Q: What does DFT-PBE give for ordered Hf0.5Zr0.5O2 (P-4m2, tetragonal)?
A: The volume per atom is 11 A^3/atom.

Q: What does LAK give for MgHf2O5 (Cmcm, orthorhombic) (remark: doubtful: it includes the strain energy of another functional's geometry)?
A: The E_form is -3.7 eV atom⁻¹.

Task: estimate the PET-OMAD-S (machine-learned potential) result for ordered W0.5Mo0.5Se3 (P4mm, tetragonal).
Answer: volume per atom 32 A^3/atom

Task: estimate the HSE06@PBE result for a free-standing 2D crystal of Sn2PtS2Se4.
Answer: calculated min. direct gap 1.898 eV